{"compound": "α-cristobalite SiO2(101) with 4.9 single silanols per nm²", "system": "reaction Si-O-H* + SiMe3(NMe2) → Si-O-SiMe3* + HNMe2 (next cycle's ligand exchange; following O-H* + SiCl4 → O-SiCl3* + HCl and then O-SiCl3* + H2O → O-SiCl2(OH)* + HCl and then O-SiCl2(OH)* + H2O → O-SiCl(OH)2* + HCl and then O-SiCl(OH)2* + H2O → O-Si(OH)3* + HCl; the grafted Si is bonded to one O of the surface), 1.63 nm² cell", "method": "RPBE//r2SCAN+rVV10", "remark": "r2SCAN+rVV10 missed its lab check on barriers; a barrierless path may exist", "ΔE‡ relative to the adsorbed reactants [eV]": 0.90, "barrier height measured from the separated reactants [eV]": 0.88, "reverse activation energy relative to the adsorbed products [eV]": 1.24}
{"compound": "Si(110), with one H on each top Si atom", "system": "etch step (*Si)Si(OH)3 + H2O2(g) → *Si(OH) + Si(OH)4(g) (H2O2 breaking the last Si-Si back bond; once the site has reacted with 2 H2O), 1.25 nm² cell", "method": "HSE06-D3(BJ)//r2SCAN+rVV10", "remark": "r2SCAN+rVV10 missed its lab check on barriers; a lower path may exist", "reaction barrier measured from the adsorbed initial state [eV]": 1.29, "energy of the transition state with respect to the infinitely separated reactants [eV]": 0.78}
{"compound": "Ge(110) surface with all other surface sites capped by H", "system": "reaction Si3H8(g) → Si3H7* + H* (dissociative adsorption) at two bonded surface atoms (bare Ge and bare Ge), A = 1.36 nm² per surface cell", "method": "HSE06-D3(BJ)//r2SCAN+rVV10 with a ωB97M-V cluster correction", "remark": "r2SCAN+rVV10 missed its lab check on barriers; a lower path may exist", "activation energy with respect to the adsorbed reactant [eV]": 1.04, "ETS − E(separated reactants) [eV]": 0.38, "ΔE‡_rev [eV]": 2.35, "maximum uphill energy along the reaction pathway, from any state to any later one [eV]": 1.04}
{"compound": "NH2/NH-terminated β-Si3N4(0001) (6.0 NH2/nm², 6.0 NH/nm²)", "system": "etch step (*N)2(*NH)Si(OCH3) + HF(g) + H2O(g) → (*N)2(*NH)SiF + CH3OH(g) + H2O(g) (HF replacing OCH3, with H2O as the proton's relay), simulation cell of 1.50 nm²", "method": "HSE06-D3(BJ)//r2SCAN+rVV10 with a ωB97M-V cluster correction", "remark": "r2SCAN+rVV10 missed its lab check on barriers; a lower path may exist; a proton is already shared or passed in the adsorbed state", "reaction barrier measured from the adsorbed initial state [eV]": 1.75}
{"compound": "hydroxylated (-111) surface of monoclinic HfO2, bearing 2.3 terminal and 2.3 bridging OH groups per square nanometre", "system": "reaction O-H* + Mn(iPr-amd)2 → O-Mn(iPr-amd)* + HiPr-amd (first ligand exchange; iPr-amd = N,N'-diisopropylacetamidinato), A = 1.31 nm² per surface cell", "method": "ωB97M-V//r2SCAN+rVV10", "remark": "r2SCAN+rVV10 missed its lab check on barriers; a barrierless path may exist; crowded by its periodic images", "activation energy with respect to the adsorbed reactant [eV]": 0.67, "ETS − E(separated reactants) [eV]": -1.73, "reverse activation energy from the adsorbed products [eV]": 0.48}
{"compound": "dimerized Si0.5Ge0.5(100)-(2×1) with all dimer atoms singly capped by hydrogen", "system": "etch step (*Ge)(*Si)(*SiH)GeH + HCl(g) → (*Ge)(*Si)GeHCl + *SiH2 (HCl breaking the Ge-Si dimer bond), at the Ge initially bonded to H (1.54 Å), Si (2.40 Å), Si (2.46 Å) and Ge (2.44 Å), breaking its 2.46 Å bond, 1.22 nm² cell", "method": "r2SCAN+rVV10", "remark": "this method missed its lab check on barriers; a lower path may exist; one random arrangement of the alloy", "reaction barrier measured from the adsorbed initial state [eV]": 1.45, "energy of the transition state with respect to the infinitely separated reactants [eV]": 1.25, "backward activation energy Ea,b [eV]": 1.95, "largest energy rise from any state to a later one on the reaction profile (overall barrier) [eV]": 1.45}
{"compound": "hydroxylated β-Ga2O3(010) surface (5.8 terminal OH nm⁻², 5.8 bridging OH nm⁻²)", "system": "reaction O-H* + Ti(NMe2)4 → O-Ti(NMe2)3* + HNMe2 (first ligand exchange), A = 1.37 nm² per surface cell", "method": "HSE06-D3(BJ)//r2SCAN+rVV10", "remark": "r2SCAN+rVV10 missed its lab check on barriers; a lower path may exist", "activation energy with respect to the adsorbed reactant [eV]": 0.11, "ETS − E(separated reactants) [eV]": -0.98, "reverse activation energy from the adsorbed products [eV]": 0.73, "max(Ej − Ei) over all states i and later states j of the reaction path, including the desorbed state [eV]": 0.27}